Simulation summary

P63/mmc Zr(0001) on R-3c AlF3(11-20), fit 3 | r2SCAN+rVV10 (remark: this method failed a lab check: work of separation) | W_sep: 1.41 J/m^2
R3m MoS2(0001) on Ibam SiS2(100) | r2SCAN+rVV10 with HSE06 band edges | valence band lineup (MoS2 measured from SiS2): 1.26 eV | conduction band lineup (MoS2 measured from SiS2): -1.21 eV
Ba3V2O8 (01-12) [R-3m]/BaO2 (001) [I4/mmm] interface | r2SCAN+rVV10 | W_sep: 0.560 J/m^2 | minimum interfacial distance: 2.58 Å | interface dipole potential: -0.371 eV
BeO (0001)B [P63mc]/Al2O3 (01-12) [R-3c] heterojunction, fit 2 | r2SCAN+rVV10 with HSE06 band edges | valence band lineup (BeO measured from Al2O3): -0.248 eV | conduction band lineup (BeO measured from Al2O3): 1.15 eV
NdSb (100) [Fm-3m]/Ag2BaSnSe4 (001) [I222] interface | r2SCAN+rVV10 | minimum interfacial distance: 2.74 Å | interface dipole potential: -0.979 eV
Xe (100) [Fm-3m]/Ca3PN (100) [Pm-3m] heterojunction | r2SCAN+rVV10 with HSE06 band edges | valence band lineup (Xe measured from Ca3PN): -5.57 eV | conduction band lineup (Xe measured from Ca3PN): -0.217 eV
V5Se4 (space group No. 12) | r2SCAN meta-GGA | bulk modulus B: 61 GPa
ScAlCO (space group No. 186) | HSE06 hybrid DFT | theoretical minimum direct band gap: 3.45 eV
K2PtCl6 (100) [Fm-3m]/BaS3 (001) [P-421m] interface | r2SCAN+rVV10 | W_sep: 0.243 J/m^2 | minimum interfacial distance: 3.25 Å | interface dipole potential: -0.743 eV
P-3m1 Ge2Sb2Te5(0001) on R-3m MgAl2Se4(0001) | r2SCAN+rVV10 | W_sep: 0.201 J/m^2 | minimum interfacial distance: 3.75 Å | interface dipole potential: 0.143 eV
junction between Ca0.5Pb0.5SnO3 and KTaO3, coherently strained to (001)-oriented PrScO3 | a dielectric-dependent hybrid + spin-orbit coupling (remark: this method failed a lab check: barrier for electrons) | conduction band lineup (KTaO3 measured from Ca0.5Pb0.5SnO3): -0.264 eV
SrTa2Ir2 (space group I4/mmm), (001) surface | r2SCAN meta-GGA | work function φ: 2.48 eV
Bi2Se3 (0001) [R-3m] contacted by TiRu (111) [Pm-3m] | r2SCAN+rVV10 with HSE06 band edges (remark: this method failed a lab check: a barrier's change between two metals on one substrate) | hole Schottky barrier: 1.27 eV
junction between In0.25Al0.1875Ga0.5625As and Al0.875Ga0.125As0.75P0.25, coherently strained to (001)-oriented GaAs | HSE06 + spin-orbit coupling | conduction band lineup (Al0.875Ga0.125As0.75P0.25 measured from In0.25Al0.1875Ga0.5625As): 0.0857 eV | valence band lineup (In0.25Al0.1875Ga0.5625As measured from Al0.875Ga0.125As0.75P0.25): 0.582 eV | theoretical energy gap of In0.25Al0.1875Ga0.5625As: 1.26 eV | theoretical energy gap of Al0.875Ga0.125As0.75P0.25: 1.93 eV
junction between InGaAs (In content 56.25%) and In0.75Al0.125Ga0.125As0.875P0.125, coherently strained to (001)-oriented In0.625Al0.375As | HSE06 + spin-orbit coupling | conduction band lineup (In0.75Al0.125Ga0.125As0.875P0.125 measured from In0.5625Ga0.4375As): 0.115 eV | valence band lineup (In0.5625Ga0.4375As measured from In0.75Al0.125Ga0.125As0.875P0.125): 0.107 eV | theoretical energy gap of In0.5625Ga0.4375As: 0.540 eV | theoretical energy gap of In0.75Al0.125Ga0.125As0.875P0.125: 0.762 eV
junction between BaHf0.75Ti0.25O3 and LaAl0.5Y0.5O3, coherently strained to (001)-oriented PrScO3 | a dielectric-dependent hybrid + spin-orbit coupling (remark: this method failed a lab check: barrier for electrons) | conduction band lineup (LaAl0.5Y0.5O3 measured from BaHf0.75Ti0.25O3): 2.40 eV